We ran r2SCAN molecular dynamics on the recoil ejection of HfF from the surface of initially bare amorphous HfO2, with O replaced by 2 F at 10.0 per nm² (single trajectory, E_recoil = 21.07 eV, HfF with its bridging ligands kicked collectively along the outward normal, 5 Hf–O + 2 Hf–F + 1 F–Hf bonds to the surface, Hf depth 3.97 Å below the top atom, cell area 1.19 nm², 0 K, leaving fragment = kicked atoms + ligands still attached − any lost) (remark: may be off, as the trajectory didn't conserve energy well; a learned potential made the glass) and found that its kinetic energy of the departing fragment along the surface normal at t = 109.79 fs is 6.20 eV, its kinetic energy of the departing fragment along the surface normal at t = 130.51 fs is 5.21 eV, its kinetic energy of the departing fragment along the surface normal at t = 154.87 fs is 2.74 eV, its kinetic energy of the departing fragment along the surface normal at t = 191.81 fs is 1.11 eV, its kinetic energy of the departing fragment along the surface normal at t = 239.66 fs is 1.15 eV and its kinetic energy of the departing fragment along the surface normal at t = 298.92 fs is 0.55 eV.